Calculated properties

We ran PET-OMat-S (machine-learned potential) on MgZrAuPd (F-43m) and found that its bulk modulus is 116 GPa.
When MoRuNi₂ (Pmm2) is calculated with PBEsol, the bulk modulus is 276 GPa.
We ran SevenNet-0 (machine-learned potential) on Y₄GaN₅ (Immm) and found that its bulk modulus is 154 GPa.
When Cd3HgSSeTe2 (Amm2) is calculated with PBEsol, the bulk modulus is 47 GPa.
We ran PET-MAD-S 1.6 (machine-learned potential) on LaGa₆Si (P4/mmm) and found that its bulk modulus is 73 GPa.
We ran HSE06 on HfTaNbIr (F4̄3m) and found that its bulk modulus is 217 GPa.
When ordered HgTe₀.₂₅S₀.₇₅ (P4̄3m) is calculated with PET-OMat-S+D3(BJ) (machine-learned potential), the bulk modulus is 50 GPa.
We ran PBEsol on Mg₆Bi₂N (Fm3̄m) and found that its bulk modulus is 52 GPa.
We ran PBEsol on Zr₂Cu₄SiGe₃ (Amm2) (remark: doubtful: it relaxed to a cell whose proportions differ from the given one's by over 8%) and found that its bulk modulus is 143 GPa.
We ran PBEsol on Cs₂Rb₂NaLi₃S₄ (Fmm2) and found that its bulk modulus is 24 GPa.
We ran vdW-DF3-opt2 on NaMg₂InSe₄ (I4̄2m) and found that its bulk modulus is 39 GPa.
We ran PBEsol on Ta₃W₂Ru (P3m1) and found that its bulk modulus is 267 GPa.